Relaxed structures from a DFT study of interstitial Ar in Ga3AlP4 (P-43m)

They can include metastable forms and reference structures, such as a clean host or a free molecule. Learned potentials proposed many of the starting structures, and made any amorphous part.

A periodic cell (Al6ArGa18P24), relaxed in r2SCAN:
49
Lattice="-5.4595 -5.4595 5.4595 -5.4595 5.4595 5.4595 -5.4595 0 -10.9189" pbc="T T T"
P -6.831 1.363 -6.843
Ga -8.302 -2.631 -5.579
Al -5.471 0.033 -5.454
Ga -8.202 2.686 -5.474
P -9.663 -4.103 -4.107
P -6.833 -1.265 -4.085
P -9.567 1.36 -4.101
P -4.082 1.358 -4.092
Ga -10.964 -2.729 -2.753
Ga -2.697 0.017 -2.751
Ga -10.938 2.718 -2.773
Ga -8.191 0.044 -2.723
Ga -5.445 2.685 -2.72
Ga -5.343 -2.629 -2.618
P -12.304 1.347 -1.491
P -15.007 -1.364 -1.364
P -9.513 -1.417 -1.417
P -6.819 -4.105 -1.263
P -4.019 -1.283 -1.294
P -6.81 1.361 -1.348
P -9.625 4.007 -1.285
Al -10.846 -0.083 -0.071
Ga -8.184 -2.733 0.03
Al -5.46 0.022 0.031
Al -0.031 -0.006 -0.031
Ga -8.133 2.719 0.029
Ar -12.255 1.335 1.335
P -12.286 -1.497 1.367
P -6.82 -1.362 1.365
P -1.365 -1.355 1.355
P -9.426 1.352 1.389
P -4.091 1.392 1.363
P -6.797 4.093 1.384
Ga -5.472 -2.735 2.697
Ga -2.719 0.024 2.693
Ga -5.446 2.732 2.749
Ga -13.759 -0.126 2.833
Ga -8.14 -0.012 2.762
P -4.163 -1.287 4.012
P -6.82 -4.079 4.071
P -9.553 -1.367 4.086
P -6.817 1.383 4.114
Ga -8.196 -2.732 5.432
Al -10.901 -0.013 5.483
Al -5.481 0.015 5.469
Ga -8.173 2.727 5.481
P -6.842 -1.371 6.793
P -9.556 1.37 6.814
Ga -8.212 -0.02 8.137

A periodic cell (Al6ArGa18P24, charge +1, atomic moments summing to 0.6 μB), relaxed in r2SCAN with forces of up to 0.12 eV/Å left:
49
Lattice="-5.4595 -5.4595 5.4595 -5.4595 5.4595 5.4595 -5.4595 0 -10.9189" pbc="T T T"
P -6.846 1.328 -6.9
P -9.533 -1.329 -6.815
Ga -8.243 2.633 -5.58
Ga -8.205 -2.754 -5.484
Al -5.502 0.003 -5.508
P -9.813 -4.131 -4.37
P -6.821 -1.389 -4.089
P -9.58 1.344 -4.111
Ga -10.95 -2.752 -2.77
Ga -8.204 -0.009 -2.753
Ga -2.712 0.109 -2.839
Ga -11.035 2.632 -2.762
Ga -5.499 2.721 -2.754
Ga -5.277 -2.54 -2.693
Ga -13.65 -0.031 -2.712
Ar -7.834 -4.199 -2.288
P -9.545 -1.382 -1.375
P -3.959 -1.181 -1.363
P -12.323 1.312 -1.351
P -6.846 1.361 -1.398
P -9.679 3.99 -1.405
P -6.08 -3.413 -0.619
Al -0.208 -0.037 -0.22
Al -10.928 -0.004 -0.007
Al -5.457 0.056 -0.015
Ga -8.21 2.71 -0.045
Ga -8.143 -2.517 0.186
P -12.33 -1.465 1.241
P -9.577 -4.05 1.28
P -1.389 -1.356 1.345
P -4.101 1.402 1.339
P -6.866 4.103 1.317
P -9.589 1.392 1.38
P -6.797 -1.165 1.501
Ga -14.321 -0.607 2.058
Ga -5.427 -2.653 2.734
Ga -2.759 0.002 2.676
Ga -5.509 2.719 2.682
Ga -8.224 0.109 2.807
P -6.885 -3.996 3.966
P -4.151 4.07 4.038
P -9.597 -1.34 4.06
P -6.841 1.42 4.127
Ga -8.218 -2.702 5.422
Al -5.486 0.006 5.443
Ga -8.199 2.77 5.46
Al -10.83 -0.033 5.56
P -6.843 -1.36 6.802
P -9.499 1.399 6.886

A periodic cell (Al6ArGa18P24, charge +2), relaxed in r2SCAN:
49
Lattice="-5.4595 -5.4595 5.4595 -5.4595 5.4595 5.4595 -5.4595 0 -10.9189" pbc="T T T"
Ga -8.127 -0.053 -8.089
P -9.532 -1.369 -6.788
P -6.734 1.364 -6.76
Al -10.888 0.015 -5.463
Al -5.4 -0.05 -5.465
Ga -8.166 -2.696 -5.441
Ga -8.042 2.702 -5.349
P -9.574 -4.011 -4.102
P -6.821 -1.316 -4.097
P -9.512 1.383 -4.068
P -12.248 4.105 -4.089
P -12.059 -1.369 -3.887
Ga -5.453 -2.613 -2.726
Ga -2.645 -0.064 -2.7
Ga -8.207 -0.03 -2.717
Ga -10.878 2.763 -2.746
Ga -5.326 2.272 -2.629
Ga -10.761 -2.716 -2.536
P -6.942 -3.859 -1.388
P -12.325 1.45 -1.434
P -9.495 4.145 -1.431
P -14.878 -1.392 -1.29
P -4.047 -1.352 -1.336
P -6.852 1.266 -1.283
P -9.531 -1.27 -1.236
Al -10.911 0.216 -0.079
Ga -8.094 2.868 -0.074
Al -16.275 -0.055 0.025
Ga -8.191 -2.597 0.092
Al -5.4 -0.035 0.058
P -9.569 1.636 1.219
P -9.421 -4.195 1.32
P -6.805 -1.333 1.449
P -6.709 4.099 1.357
P -12.139 -1.045 1.491
P -4.032 1.306 1.461
Ga -8.296 0.174 2.45
Ga -5.399 -2.72 2.75
Ga -13.715 0.183 2.748
Ga -5.379 2.722 2.798
P -10.547 -0.971 3.076
P -6.697 -4.17 4.095
P -6.87 1.341 4.063
Ar -8.716 -1.252 5.028
Al -11.155 0.139 5.318
Ga -8.161 2.725 5.482
Ga -7.561 -3.251 6.03
P -9.593 1.336 6.757
Ga -8.187 -0.001 8.174

A periodic cell (Al6ArGa18P24, charge +2), relaxed in r2SCAN with forces of up to 0.14 eV/Å left:
49
Lattice="-5.4595 -5.4595 5.4595 -5.4595 5.4595 5.4595 -5.4595 0 -10.9189" pbc="T T T"
P -6.849 1.274 -6.97
P -9.458 -1.376 -6.882
P -9.547 4.101 -6.761
Al -10.856 -0.084 -5.474
Al -5.468 -0.029 -5.521
Ga -8.139 2.681 -5.494
Ga -8.124 -2.729 -5.442
P -9.597 -4.119 -4.194
P -12.261 -1.382 -4.112
P -6.697 -1.416 -4.065
P -9.441 1.252 -4.122
Ar -11.222 4.141 -3.486
Ga -2.744 0.188 -2.863
Ga -10.904 -2.762 -2.77
Ga -13.615 -0.081 -2.72
Ga -8.091 -0.092 -2.746
Ga -10.339 2.181 -2.197
P -9.544 -1.376 -1.413
P -6.854 1.415 -1.417
P -3.967 -1.072 -1.292
P -12.259 1.291 -1.319
P -9.366 4.06 -1.207
Ga -8.173 -2.709 -0.072
Al -10.88 -0.071 0.044
Al -5.518 0.159 -0.029
Ga -8.049 2.728 0.134
P -2.37 -0.983 0.28
P -9.603 -4.032 1.238
P -6.786 -1.331 1.242
P -12.278 -1.406 1.345
P -4.232 1.583 1.318
P -9.48 1.338 1.375
P -6.815 4.168 1.443
Ga -2.979 0.1 2.536
Ga -5.399 -2.605 2.613
Ga -10.913 -2.733 2.698
Ga -8.152 -0.083 2.674
Ga -13.635 -0.017 2.668
Ga -10.833 2.637 2.76
Ga -5.484 2.845 2.792
P -6.856 -3.855 3.897
P -9.568 -1.345 4.042
P -6.727 1.241 4.009
P -12.277 1.349 4.076
Al -5.573 -5.29 5.142
Ga -8.208 -2.644 5.413
Al -10.941 -0.043 5.429
Ga -8.092 2.264 5.505
P -9.599 1.252 6.867

A periodic cell (Al6ArGa18P24, charge +1, atomic moments summing to 0.5 μB), relaxed in r2SCAN with forces of up to 0.11 eV/Å left:
49
Lattice="-5.4595 -5.4595 5.4595 -5.4595 5.4595 5.4595 -5.4595 0 -10.9189" pbc="T T T"
P -9.568 -1.357 -6.785
P -6.853 1.374 -6.846
Al -5.496 -0.02 -5.481
Ga -8.172 2.8 -5.504
Al -10.794 0.124 -5.429
Al -10.933 5.435 -5.425
Ga -8.212 -2.624 -5.335
P -9.564 -4.085 -4.081
P -4.13 1.309 -4.112
P -9.456 1.479 -4.071
P -12.288 4.076 -4.08
P -6.82 -1.317 -4.025
P -11.548 -0.7 -3.376
Ga -5.603 2.688 -2.889
Ga -2.745 -0.1 -2.797
Ga -8.197 0.017 -2.693
Ga -10.884 2.776 -2.708
Ga -10.812 -2.761 -2.606
Ga -13.575 0.256 -2.452
P -4.104 -1.404 -1.359
P -6.839 1.361 -1.365
P -9.529 4.119 -1.351
P -9.467 -1.368 -1.253
P -12.213 1.577 -1.165
Al -5.609 -0.16 -0.03
Al -10.87 0.037 0.033
Ga -8.193 2.714 -0.008
Ga -8.172 -2.812 0.052
P -12.316 -1.309 1.293
P -6.814 4.045 1.336
P -6.869 -1.465 1.413
P -4.283 1.143 1.353
P -9.517 1.37 1.404
Ga -13.641 0.009 2.733
Ga -8.183 -0.049 2.736
Ga -2.738 -0.033 2.719
Ga -10.927 2.709 2.735
Ga -5.485 2.698 2.727
Ga -5.447 -2.739 2.752
P -9.718 -1.434 3.914
P -6.82 -4.193 4.034
P -12.261 1.338 4.112
P -6.835 1.328 4.129
Ga -8.813 -3.391 4.85
Al -10.905 -0.04 5.465
Ga -8.193 2.718 5.48
Ar -8.223 -1.725 6.506
P -9.516 1.346 6.867
P -9.557 -1.33 9.533

A periodic cell (Al6ArGa18P24, charge +1, atomic moments summing to 0.6 μB), relaxed in r2SCAN with forces of up to 0.13 eV/Å left:
49
Lattice="-5.4595 -5.4595 5.4595 -5.4595 5.4595 5.4595 -5.4595 0 -10.9189" pbc="T T T"
P -6.749 1.249 -6.814
Ar -9.449 3.194 -5.85
Ga -8.213 -2.736 -5.456
Al -5.404 -0.105 -5.452
Al -10.903 -0.019 -5.452
Ga -7.598 2.058 -4.808
P -9.596 -4.116 -4.13
P -12.294 -1.356 -4.073
P -6.832 -1.405 -4.082
P -4.153 1.359 -4.075
P -9.528 1.101 -3.85
Ga -10.95 2.7 -2.757
Ga -10.924 -2.741 -2.716
Ga -2.795 0.017 -2.744
Ga -8.136 -0.199 -2.53
P -6.893 -4.077 -1.395
P -4.132 -1.337 -1.392
P -12.309 1.356 -1.359
P -9.584 4.03 -1.417
P -9.589 -1.471 -1.268
P -6.811 1.342 -1.328
Ga -8.279 2.67 -0.069
Al -10.941 -0.038 0.002
Al -5.449 0.005 0.033
Ga -8.207 -2.777 0.065
P -7.012 4.132 1.213
P -1.367 -1.34 1.31
P -6.856 -1.339 1.363
P -9.586 1.339 1.364
P -4.113 1.405 1.4
P -12.227 -1.393 1.466
Ga -5.652 2.791 2.532
Ga -5.5 -2.686 2.711
Ga -13.704 -0.027 2.726
Ga -8.191 0.023 2.745
Ga -2.753 -0.02 2.738
Ga -10.927 2.707 2.732
Ga -10.853 -2.713 2.846
P -7.009 -3.925 4.051
P -4.106 -1.375 4.092
P -6.798 1.407 4.09
P -9.578 -1.273 4.152
Al -5.662 -5.249 5.377
Al -10.999 0.062 5.448
Ga -8.202 2.799 5.381
Ga -8.278 -2.634 5.503
P -9.593 1.484 6.728
Ga -8.17 0.132 8.068
P -10.248 -0.591 8.766

A periodic cell (Al6ArGa18P24, charge +1, atomic moments summing to 0.6 μB), relaxed in r2SCAN with forces of up to 0.13 eV/Å left:
49
Lattice="-5.4595 -5.4595 5.4595 -5.4595 5.4595 5.4595 -5.4595 0 -10.9189" pbc="T T T"
P -6.83 1.325 -6.896
Ga -8.204 -2.743 -5.508
Al -5.453 -0.04 -5.501
Ga -8.161 2.71 -5.471
P -6.793 -1.44 -4.175
P -9.591 -4.121 -4.15
P -9.421 1.218 -4.107
Ar -11.126 3.921 -3.462
Ga -10.917 -2.74 -2.77
Ga -2.769 0.051 -2.807
Ga -8.061 -0.121 -2.748
Ga -10.28 2.099 -2.127
P -4.153 -1.362 -1.504
P -9.539 -1.39 -1.407
P -6.781 1.355 -1.406
P -15.012 -1.334 -1.333
P -12.271 1.256 -1.309
P -9.334 4.03 -1.171
Al -5.421 0.025 -0.067
Ga -8.169 -2.733 -0.048
Al -10.888 -0.096 0.047
Ga -7.986 2.678 0.139
P -2.159 -0.702 0.561
P -9.58 -4.073 1.286
P -6.806 -1.316 1.255
P -9.499 1.326 1.344
P -4.217 1.528 1.313
P -12.28 -1.412 1.371
P -6.769 4.17 1.413
Ga -5.437 -2.632 2.586
Ga -2.9 0.15 2.645
Ga -10.924 2.674 2.633
Ga -10.895 -2.736 2.71
Ga -13.639 -0.035 2.704
Ga -8.141 -0.023 2.7
Ga -5.478 2.826 2.767
P -6.874 -3.903 3.889
P -4.079 -1.353 4.026
P -9.557 -1.329 4.047
P -12.283 1.361 4.042
P -6.785 1.363 4.068
Al -5.547 -5.251 5.205
Ga -8.276 2.662 5.305
Ga -8.212 -2.675 5.406
Al -10.909 0.021 5.422
Al -5.451 -0.029 5.445
P -6.822 -1.378 6.795
P -9.532 1.371 6.793
Ga -8.175 -0.028 8.151

A periodic cell (Al6ArGa18P24, charge +2), relaxed in r2SCAN with forces of up to 0.10 eV/Å left:
49
Lattice="-5.4595 -5.4595 5.4595 -5.4595 5.4595 5.4595 -5.4595 0 -10.9189" pbc="T T T"
P -6.821 -1.358 -9.472
P -6.882 1.329 -6.867
P -9.533 4.089 -6.799
Ar -8.658 -1.274 -5.976
Al -5.451 -0.007 -5.471
Ga -8.182 2.706 -5.448
Al -10.884 5.406 -5.407
Ga -7.582 -3.269 -4.885
P -9.612 1.304 -4.182
P -12.185 -1.379 -4.109
P -4.083 1.361 -4.071
P -9.517 -4.164 -4.005
P -6.623 -1.385 -3.886
Ga -8.21 -0.016 -2.752
Ga -10.856 -2.747 -2.662
Ga -13.586 -0.09 -2.705
Ga -2.777 -0.05 -2.719
Ga -10.877 2.702 -2.715
P -12.18 1.261 -1.366
P -6.886 1.431 -1.437
P -9.435 -1.407 -1.293
P -9.556 4.067 -1.339
P -4.093 -1.295 -1.235
Al -5.477 0.189 -0.081
Al -10.838 -0.079 0.022
Ga -8.193 2.741 0.014
Ga -8.071 -2.781 0.111
P -4.138 1.618 1.212
P -12.274 -1.376 1.366
P -9.602 1.43 1.355
P -6.851 4.119 1.364
P -6.709 -1.065 1.492
Ga -2.845 0.17 2.429
Ga -10.901 -2.713 2.713
Ga -8.282 0.167 2.745
Ga -5.479 2.824 2.734
Ga -5.349 -3.206 2.826
Ga -13.613 -0.07 2.822
Ga -10.786 2.724 2.924
P -5.107 -0.989 3.069
P -9.52 -1.33 4.028
P -6.966 1.578 4.069
P -6.877 -4.212 4.17
P -12.218 1.343 4.16
Al -5.712 0.106 5.3
Ga -8.119 -2.61 5.381
Al -10.888 -0.074 5.456
Ga -8.212 2.838 5.554
P -9.446 1.241 6.778

A periodic cell (Al6ArGa18P24, charge +2), relaxed in r2SCAN with forces of up to 0.12 eV/Å left:
49
Lattice="-5.4595 -5.4595 5.4595 -5.4595 5.4595 5.4595 -5.4595 0 -10.9189" pbc="T T T"
Ga -8.235 0.108 -8.063
P -9.478 -1.478 -6.843
P -6.831 1.382 -6.728
Ga -8.293 2.924 -5.735
Ga -8.158 -2.806 -5.409
Al -5.435 -0.029 -5.431
P -10.514 1.771 -5.046
P -6.727 -1.476 -4.071
P -4.105 1.331 -4.052
P -9.545 -4.112 -4.048
P -12.331 -1.465 -4.012
Ar -8.574 1.463 -3.269
Ga -11.191 2.869 -2.833
Ga -10.891 -2.783 -2.675
Ga -2.742 0.009 -2.698
Ga -5.456 2.712 -2.728
Ga -7.603 -0.541 -2.145
P -4.128 -1.328 -1.359
P -12.218 1.361 -1.365
P -9.597 4.034 -1.422
P -9.535 -1.433 -1.265
P -6.62 1.336 -1.127
Ga -8.208 2.7 0.005
Ga -8.172 -2.802 0.102
Al -10.87 -0.003 0.066
Al -5.319 -0.027 0.2
P -12.336 -1.386 1.342
P -6.894 4.149 1.323
P -6.762 -1.405 1.438
P -1.526 -1.145 1.369
P -9.446 1.314 1.453
P -4.099 1.43 1.51
Ga -5.429 -2.814 2.745
Ga -5.474 2.908 2.664
Ga -8.113 -0.093 2.822
Ga -13.643 -0.021 2.76
Ga -10.844 2.635 2.774
P -6.856 -4.076 4.109
P -9.553 -1.386 4.146
P -12.277 1.348 4.122
P -6.664 1.636 4.278
Al -5.489 -5.377 5.48
Ga -8.227 -2.781 5.502
Al -5.475 -0.39 5.458
Al -10.911 0.007 5.47
Ga -8.271 2.874 5.505
P -9.527 1.392 6.776
Ga -8.129 0.11 8.122
P -9.603 -1.115 9.415

A periodic cell (Al6ArGa18P24, charge +1, atomic moments summing to 0.6 μB), relaxed in r2SCAN with forces of up to 0.20 eV/Å left:
49
Lattice="-5.4595 -5.4595 5.4595 -5.4595 5.4595 5.4595 -5.4595 0 -10.9189" pbc="T T T"
P -7.009 1.236 -6.863
P -9.608 -1.428 -6.764
Al -5.51 0.006 -5.48
Ga -8.249 2.737 -5.496
Ga -8.213 -2.737 -5.443
P -9.627 -4.325 -4.352
P -6.879 -1.339 -4.055
P -9.578 1.372 -4.082
Ga -11.591 -3.386 -3.409
Ga -2.81 0.011 -2.76
Ga -5.498 -2.654 -2.661
Ga -8.091 0.183 -2.706
Ga -10.958 2.737 -2.737
Ar -9.788 -2.608 -1.997
P -6.891 -4.046 -1.358
P -12.315 1.367 -1.376
P -6.734 1.525 -1.357
P -9.608 4.106 -1.374
P -4.129 -1.324 -1.335
P -8.92 -0.595 -0.653
Al -5.483 0.039 -0.001
Ga -8.211 2.788 -0.003
Al -10.971 0.158 0.119
Ga -8.006 -2.644 0.227
P -9.588 -4.036 1.324
P -12.323 -1.344 1.319
P -4.126 1.371 1.343
P -1.426 -1.389 1.36
P -6.863 4.132 1.362
P -6.683 -1.3 1.543
P -9.564 1.494 1.454
Ga -10.895 -2.631 2.68
Ga -2.896 -0.12 2.709
Ga -13.718 -0.011 2.707
Ga -5.519 2.703 2.669
Ga -5.438 -2.794 2.811
Ga -8.184 0.066 2.76
P -4.131 4.017 3.994
P -6.908 -4.109 4.073
P -9.595 -1.279 4.052
P -6.832 1.397 4.122
Al -5.573 5.286 5.281
Ga -8.31 -2.7 5.367
Al -10.974 0.033 5.449
Al -5.472 0.001 5.46
Ga -8.24 2.732 5.458
P -6.923 -1.36 6.742
P -9.582 1.358 6.825
Ga -8.235 -0.016 8.192

A periodic cell (Al6ArGa18P24, charge +1, atomic moments summing to 0.5 μB), relaxed in r2SCAN with forces of up to 0.18 eV/Å left:
49
Lattice="-5.4595 -5.4595 5.4595 -5.4595 5.4595 5.4595 -5.4595 0 -10.9189" pbc="T T T"
P -6.7 -1.241 -9.565
Ga -8.154 0.032 -8.212
P -6.807 1.379 -6.854
P -9.483 -1.178 -6.678
Ga -8.134 -2.694 -5.454
Al -5.468 -0.014 -5.506
Ga -8.221 2.691 -5.512
Al -10.936 0.085 -5.382
P -9.602 -4.033 -4.223
P -4.09 1.318 -4.162
P -6.782 -1.36 -4.089
P -9.551 1.398 -4.062
Ga -10.917 -2.728 -2.764
Ga -8.193 -0.021 -2.758
Ga -2.751 -0.035 -2.787
Ga -5.471 2.64 -2.828
Ga -10.914 2.746 -2.731
Ga -13.553 -0.065 -2.646
P -9.543 -1.385 -1.391
P -4.088 -1.411 -1.364
P -6.825 1.323 -1.396
P -9.563 4.087 -1.394
P -12.204 1.37 -1.304
Ga -8.189 -2.778 -0.053
Ga -8.305 2.586 -0.054
Al -10.907 -0.067 0.008
Al -5.457 -0.026 -0.021
P -12.32 -1.42 1.305
P -4.091 1.335 1.333
P -6.959 3.916 1.316
P -6.795 -1.396 1.357
P -9.587 1.278 1.37
Ga -13.82 -0.053 2.506
Ga -8.178 -0.017 2.712
Ga -10.912 2.677 2.702
Ga -5.459 2.682 2.679
Ga -5.393 -2.507 2.942
P -12.486 1.294 3.828
P -6.83 -4.075 4.012
P -9.56 -1.449 4.007
P -4.121 4.076 4.046
P -6.831 1.361 4.096
Al -11.554 -0.626 4.813
Al -5.442 -5.394 5.355
Ga -8.203 -2.764 5.441
Ga -8.04 2.849 5.467
Ar -10.823 1.111 6.2
P -6.836 -1.371 6.794
P -8.813 2.003 7.529

A periodic cell (Al6ArGa18P24, charge +2), relaxed in r2SCAN with forces of up to 0.10 eV/Å left:
49
Lattice="-5.4595 -5.4595 5.4595 -5.4595 5.4595 5.4595 -5.4595 0 -10.9189" pbc="T T T"
P -6.839 1.342 -6.876
P -9.509 -1.294 -6.786
Ga -8.231 2.665 -5.568
Ga -8.197 -2.744 -5.465
Al -5.506 -0.011 -5.492
P -9.787 -4.11 -4.337
P -9.582 1.36 -4.122
P -6.793 -1.417 -4.045
Ga -2.698 0.12 -2.864
Ga -8.213 -0.015 -2.77
Ga -11.019 2.65 -2.776
Ga -5.51 2.695 -2.783
Ga -10.941 -2.735 -2.733
Ga -5.204 -2.581 -2.629
Ar -7.796 -3.996 -2.23
P -12.412 1.329 -1.45
P -3.955 -1.127 -1.376
P -6.859 1.358 -1.418
P -9.676 3.997 -1.39
P -9.519 -1.376 -1.345
P -5.895 -3.671 -0.42
Al -0.167 -0.016 -0.202
Al -10.988 0.003 -0.066
Ga -8.243 2.666 -0.056
Al -5.453 0.096 -0.025
Ga -8.103 -2.53 0.267
P -9.568 -4.063 1.269
P -12.331 -1.426 1.259
P -4.088 1.399 1.346
P -1.359 -1.319 1.354
P -9.638 1.368 1.36
P -6.918 3.991 1.376
P -6.796 -1.105 1.497
Ga -14.268 -0.533 2.137
Ga -2.744 0.021 2.688
Ga -5.516 2.659 2.713
Ga -5.468 -2.537 2.793
Ga -8.267 0.117 2.792
P -6.839 -4.018 3.946
P -9.527 -1.45 4.015
P -4.181 4.067 4.02
P -6.875 1.403 4.141
Ga -8.169 -2.77 5.415
Ga -8.136 2.888 5.404
Al -10.918 -0.368 5.469
Al -5.49 0.02 5.451
P -9.744 1.649 6.635
P -6.846 -1.373 6.776
Ga -8.283 -0.079 8.102

A periodic cell (Al12ArGa36P48), relaxed in r2SCAN:
97
Lattice="5.4595 10.9189 5.4595 5.4595 5.4595 -10.9189 -5.4595 10.9189 -5.4595" pbc="T T T"
P 1.257 17.739 -15.01
Ga 2.612 16.252 -13.528
P 4.076 12.275 -12.274
P 4.095 23.217 -12.266
P 1.274 14.93 -12.194
P 4.09 17.741 -12.175
Al 5.431 10.935 -10.9
Ga 2.736 13.619 -10.889
Al -0.035 16.384 -10.885
Al 5.466 16.359 -10.887
Ga 2.714 19.108 -10.874
Al 5.434 21.852 -10.886
P 4.083 9.552 -9.56
P 1.365 12.263 -9.556
P 6.81 12.297 -9.557
P -1.391 15.011 -9.552
P 4.088 15.002 -9.539
P 1.35 17.732 -9.536
P 6.828 17.738 -9.547
P 4.085 20.476 -9.533
P 6.801 23.196 -9.534
Ga 5.424 8.194 -8.175
Ga 2.745 10.922 -8.196
Ga 8.18 10.958 -8.176
Ga 5.46 13.647 -8.187
Ga 0.005 13.652 -8.225
Ga 2.722 16.366 -8.178
Ga -0.003 19.1 -8.185
Ga 5.457 19.099 -8.189
Ga 2.711 21.833 -8.181
Ga 8.176 21.829 -8.183
Ga 5.415 24.534 -8.178
P 1.412 9.502 -6.873
P -1.376 12.275 -6.948
P 4.085 6.811 -6.816
P 6.829 9.547 -6.826
P 4.115 12.274 -6.831
P 1.362 15.003 -6.821
P 6.825 15.011 -6.825
P 4.096 17.734 -6.828
P 9.544 17.734 -6.83
P 1.357 20.466 -6.821
P 6.819 20.463 -6.825
P 4.071 23.178 -6.806
Ga -2.844 13.756 -5.575
Al 0.071 10.841 -5.53
Al 5.467 10.901 -5.464
Ga 2.78 13.652 -5.471
Al 0.007 16.402 -5.465
Al 5.467 16.376 -5.468
Al 10.886 16.357 -5.464
Ga 2.731 19.097 -5.47
Ga 8.187 19.101 -5.464
Al 5.458 21.82 -5.46
Ga 2.744 8.174 -5.449
Ga 8.176 13.641 -5.449
P 1.366 6.819 -4.11
P -1.377 9.42 -4.09
P 4.109 9.541 -4.095
Ar -1.337 12.247 -4.117
P 1.491 12.284 -4.092
P 6.81 12.275 -4.094
P 4.113 15.023 -4.098
P 9.537 14.998 -4.089
P -1.373 15.114 -4.087
P 6.829 17.732 -4.107
P 1.37 17.752 -4.097
P 4.092 20.454 -4.112
Ga 2.758 16.398 -2.75
Ga 5.46 19.091 -2.752
Ga 2.713 21.817 -2.774
Ga 2.735 5.479 -2.744
Ga 0.007 8.139 -2.716
Ga 2.772 10.905 -2.716
Ga 5.458 13.644 -2.729
Ga 8.184 16.37 -2.728
Ga 0.003 19.107 -2.724
Ga 0.118 13.76 -2.615
P 1.277 4.168 -1.441
P 4.09 6.832 -1.368
P 1.36 9.55 -1.37
P 4.107 12.284 -1.351
P 6.821 15.007 -1.368
P 4.111 17.735 -1.376
P 1.364 20.468 -1.362
P 1.441 15.097 -1.284
Ga 2.724 8.189 -0.002
Al 5.452 10.904 0.002
Ga 2.748 13.634 0.024
Ga 8.174 13.641 0.002
Al 5.463 16.366 -0.007
Ga 2.711 19.051 -0.012
P 4.091 9.547 1.367
P 6.801 12.277 1.352
P 4.089 15.023 1.364
Ga 2.729 10.912 2.728
Ga 5.429 13.631 2.708

A periodic cell (Al12ArGa36P48, charge +2), relaxed in r2SCAN:
97
Lattice="5.4595 10.9189 5.4595 5.4595 5.4595 -10.9189 -5.4595 10.9189 -5.4595" pbc="T T T"
P 1.342 17.749 -15.028
Ga 0.013 13.636 -13.645
P 1.382 15.034 -12.312
P 4.073 17.801 -12.286
Ga 2.751 13.681 -10.972
Ga 2.759 8.214 -10.916
Al 0.021 10.919 -10.931
Al 0.036 16.328 -10.894
Ga 2.738 19.161 -10.891
Al 5.454 27.275 -10.922
P 4.096 9.601 -9.551
P 1.34 12.367 -9.628
P -1.372 15.004 -9.569
P 4.132 15.059 -9.642
P 1.447 17.689 -9.543
P 4.123 20.483 -9.541
Ga 2.768 11.1 -8.31
Ga 5.534 13.799 -8.277
Ga 5.458 8.21 -8.212
Ga -2.733 10.924 -8.181
Ga 8.142 10.972 -8.181
Ga 0.003 13.68 -8.192
Ga 2.84 16.342 -8.185
Ga 5.492 19.101 -8.19
Ga 2.736 21.82 -8.199
Ga 0.14 8.141 -8.051
Ga 0.597 18.571 -7.586
P 4.068 12.538 -6.988
P 4.161 6.708 -6.897
P -1.422 12.361 -6.853
P 6.778 9.566 -6.819
P 6.877 15.045 -6.811
P 1.353 15.08 -6.843
P 4.168 17.733 -6.789
P 6.84 20.472 -6.827
P 4.092 23.19 -6.832
P 1.512 9.899 -6.693
P 1.62 20.422 -6.58
Al 5.301 11.049 -5.757
Ga 8.176 13.595 -5.473
Ga 2.72 13.764 -5.47
Ga 2.727 24.544 -5.472
Ga 2.795 7.747 -5.403
Ga -2.717 8.215 -5.438
Al -0.101 11.086 -5.43
Ga -2.77 13.68 -5.447
Al 0.004 16.351 -5.369
Al 5.52 16.381 -5.421
Ga 2.971 19.067 -5.24
P 3.081 9.958 -5.123
P 6.745 12.206 -4.171
P -1.354 9.6 -4.1
P 1.206 12.531 -4.125
P 9.559 14.95 -4.123
P 4.12 15.039 -4.077
P -1.444 15.061 -4.065
P 1.415 17.739 -4.051
P 1.295 6.71 -4.041
P 6.899 17.756 -4.049
P 4.278 20.505 -3.922
Ar 5.11 9.596 -3.353
Ga 2.442 11.04 -2.887
Ga 5.444 13.591 -2.769
Ga 8.201 16.273 -2.761
Ga 2.757 5.403 -2.708
Ga -0.022 8.204 -2.738
Ga -2.731 10.962 -2.737
Ga -0.078 13.8 -2.662
Ga 2.776 16.385 -2.685
Ga 0.016 19.099 -2.712
P 4.063 12.174 -1.474
P 1.347 4.11 -1.359
P -1.37 6.821 -1.395
P 1.367 9.564 -1.418
P 6.812 14.953 -1.393
P -1.354 17.725 -1.365
P 1.377 20.471 -1.363
P 4.097 6.782 -1.295
P 1.401 15.039 -1.326
P 4.145 17.754 -1.295
Al 0.014 10.971 -0.055
Al 0.002 5.496 -0.009
Ga 2.759 8.251 0.005
Al 5.465 10.877 -0.009
Ga 2.744 13.576 -0.043
Al 5.443 16.274 -0.004
Al 0.025 16.395 0.019
P 1.368 6.881 1.333
P 6.821 12.268 1.342
P 4.081 14.943 1.348
P 4.117 9.563 1.387
P 1.379 12.269 1.353
P 1.387 17.755 1.371
Ga 2.761 10.947 2.742
Ga 5.473 13.633 2.729
Ga 2.737 16.353 2.705
P 4.117 12.296 4.111
